Nd₃Ni₂O₁₄Sb₃ (C2), temperature: 300; r²SCAN+U (remark: without scattering by spins); phonon thermal conductivity κ_ph in the direction where it is highest, from the Boltzmann equation with r2SCAN+U at room temperature: 5.54 W m⁻¹ K⁻¹; orientation-averaged κ_ph at room temperature with all elements monoisotopic (Boltzmann transport, r2SCAN with a Hubbard U correction): 5.03 W m⁻¹ K⁻¹; lattice thermal conductivity along the a axis at room temperature from the Boltzmann transport equation with r2SCAN+U: 4.68 W m⁻¹ K⁻¹; b-axis lattice thermal conductivity κ_l at room temperature from Boltzmann transport theory at the r²SCAN+U level: 4.99 W m⁻¹ K⁻¹; c-axis lattice thermal conductivity at room temperature from the Boltzmann transport equation with r2SCAN+U: 5.50 W m⁻¹ K⁻¹
C₂MgMnO₆ (R-3), temperature: 300; r²SCAN+U (remark: without scattering by spins); phonon thermal conductivity κ_ph in the direction where it is highest, from the Boltzmann equation with r2SCAN+U at room temperature: 9.00 W m⁻¹ K⁻¹; orientation-averaged κ_ph at room temperature with all elements monoisotopic (Boltzmann transport, r2SCAN with a Hubbard U correction): 8.58 W m⁻¹ K⁻¹; lattice thermal conductivity along the a axis at room temperature from the Boltzmann transport equation with r2SCAN+U: 9.00 W m⁻¹ K⁻¹; b-axis lattice thermal conductivity κ_l at room temperature from Boltzmann transport theory at the r²SCAN+U level: 9.00 W m⁻¹ K⁻¹; c-axis lattice thermal conductivity at room temperature from the Boltzmann transport equation with r2SCAN+U: 7.59 W m⁻¹ K⁻¹